Task: estimate the DFT-PBEsol result for the band of the rock of CH2 bonded to C and N (mixed with the rock of CH3 bonded to C; the 2nd highest in wavenumber of 3 such; one mode per cell) at the reacting site after the step O-H* + Hf(NEt2)4 → O-Hf(NEt2)3* + HNEt2 on α-cristobalite SiO2(101) surface with 4.9 single silanol groups per nm² (1.6 nm² cell) (remark: such values missed their lab check in r2SCAN+rVV10; the product may have lower forms).
Answer: harmonic wavenumber 1101 cm-1